Calculated properties

According to MS2, PdRh2 in Immm, No. 71 has a density of states within about 0.2 eV of the Fermi energy of 1.605 states/eV per atom and a mean Fermi velocity ⟨vF⟩ of 3.265 10⁵ m/s.
According to DFT (PBEsol), MgZrIrAl in F-43m, No. 216 has an elastic tensor component C44 of 101.9 GPa, a νH of 0.312, a polycrystalline longitudinal elastic wave velocity vl of 5.264 km s⁻¹, a polycrystalline shear wave velocity of 2.752 km s⁻¹ and a Debye temperature from elastic constants of 361.3 K.
According to DFT (r2SCAN), KBiTe2 in R3m, No. 160 (remark: doubtful) has a lattice contribution to the c-axis thermal conductivity at 300 K of 0.972 W/m·K.
At the hybrid DFT (HSE06) level, TiMnRhSi in F-43m, No. 216 shows a lowest ω_opt(Γ) (< 0 if imaginary) of 277.4 cm-1.
According to hybrid DFT (HSE06), Al4PNSb2 in Amm2, No. 38 (remark: without LO-TO splitting) has a maximum zone-center phonon frequency (no LO-TO splitting) of 549 cm-1.
According to hybrid DFT (HSE06), Pb4S2SeTe in I-42m has a mean atomic volume of 40 Å³/atom.
According to PBEsol+DMFT, NiAl5 in C2/m, No. 12 has a largest long-lived d-shell local moment in the paramagnetic state of 0.041 μB, an instantaneous d-shell moment (maximum over sites) of 0.999 μB and a m*/m_band of 1.081.
According to DFT (r2SCAN), Sr2TiNbO6 in I4/m, No. 87 (uniaxial strain ε = +1% along [110]) has a unit-cell edge length c of 7.948 Å, a density of 5.435 g/cm^3, a mean nearest-neighbour (NN) spacing of 2.125 Å, a d_min(Nb–first shell) of 1.999 Å, a longest Nb–X distance (X = first-shell neighbor) of 2.017 Å and an avg. transverse strain εT of -0.206 %.